Computed values

Q: What does PBE give for the (100) surface of TiNbO4 (I-4m2) (5.9 Å film)?
A: The surface energy is 0.6 J/m².

Task: estimate the PBEsol result for the (110) surface plane of zinc blende CuCl (5.6 Å thick).
Answer: surface energy 0.0 J/m²

Q: What does PET-OMat-S (machine-learned potential) give for the (010) surface of CoAs2 (P21/c) (8.7 Å film)?
A: The surface energy is 1.1 J/m².

Q: What does MACE-MPA-0 (machine-learned potential) give for the (110) surface plane of InMnNi2 (Fm-3m, No. 225) (6.4 Å thick)?
A: The surface energy is 1.3 J/m².

Task: estimate the PBE result for the (100) surface of α-ThSi2-type LaSi2 (I41/amd) (8.7 Å film).
Answer: surface energy 1.0 J/m²

Task: estimate the SevenNet-l3i5 (machine-learned potential) result for the (100) surface plane of PdRuGdSi2 (I-4m2, No. 119) (6.1 Å thick).
Answer: surface energy 1.5 J/m²

Q: What does PBEsol give for the (11-20) surface plane of Al2CTe (R3m, No. 160) (9.0 Å thick)?
A: The surface energy is 0.5 J/m².

Q: What does LDA give for the (11-20) surface of GaAlPSb (R3m) (4.1 Å film) (remark: doubtful: it includes the strain energy of another functional's geometry)?
A: The surface energy is 0.7 J/m².

Q: What does LAK give for the (110) surface plane of rock salt CaTe (11.1 Å thick) (remark: doubtful: it includes the strain energy of another functional's geometry)?
A: The surface energy is 0.7 J/m².

Task: estimate the r2SCAN result for the (001) surface plane of NiPdSi2 (P21/m, No. 11) (17.5 Å thick) (remark: doubtful: it includes the strain energy of another functional's geometry).
Answer: surface energy 1.8 J/m²

Task: estimate the PBE result for the (001) surface plane of KSbSe2 (P2/c, No. 13) (12.5 Å thick).
Answer: surface energy 0.1 J/m²

Q: What does LDA give for the (110) surface plane of β-Y2Si2O7 (16.1 Å thick) (remark: doubtful: it includes the strain energy of another functional's geometry)?
A: The surface energy is 1.4 J/m².

Q: What does PBEsol+D3(BJ) give for the (100) surface plane of Zn2CdS3 (I-4m2, No. 119) (3.9 Å thick) (remark: doubtful: it includes the strain energy of another functional's geometry)?
A: The surface energy is 0.7 J/m².

Task: estimate the r2SCAN result for the (11-20) surface plane of AlInSc2N4 (R-3m, No. 166) (6.3 Å thick).
Answer: surface energy 2.2 J/m²

Task: estimate the PBEsol result for the (110) surface plane of AuCoMn2 (P4/mmm, No. 123) (6.3 Å thick) (remark: not the ground state).
Answer: surface energy 1.9 J/m²

Task: estimate the EAM (force field) result for the (010) surface plane of Al3CuPtTi (Amm2, No. 38) (7.4 Å thick).
Answer: surface energy 1.3 J/m²

Q: What does MACE-MPA-0 (machine-learned potential) give for the (001) surface plane of AuPd2 (Cmcm, No. 63) (4.0 Å thick)?
A: The surface energy is 1.3 J/m².

Task: estimate the MEAM (force field) result for the (11-20) surface of AlCo (P-6m2) (8.1 Å film).
Answer: surface energy 2.0 J/m²

Q: What does PBEsol give for the (100) surface plane of NiPtSi2 (Pmn21, No. 31) (5.2 Å thick)?
A: The surface energy is 1.9 J/m².

Task: estimate the PBEsol result for the (11-20) surface of NaInS2 (R-3m) (3.8 Å film).
Answer: surface energy 0.3 J/m²

Task: estimate the MACE-MPA-0 (machine-learned potential) result for the (110) surface plane of PbZn (Pm-3m, No. 221) (10.4 Å thick).
Answer: surface energy 0.3 J/m²

Q: What does PBEsol give for the (100) surface plane of CoFeB2 (Pmn21, No. 31) (7.5 Å thick)?
A: The surface energy is 3.4 J/m².

Q: What does r2SCAN give for the (11-20) surface plane of Co2Fe (P-6m2, No. 187) (7.3 Å thick) (remark: doubtful: it includes the strain energy of another functional's geometry)?
A: The surface energy is 1.8 J/m².

Q: What does PBEsol give for the (010) surface of ScCoSi (Pnma) (7.9 Å film) (remark: doubtful: it includes the strain energy of another functional's geometry)?
A: The surface energy is 2.3 J/m².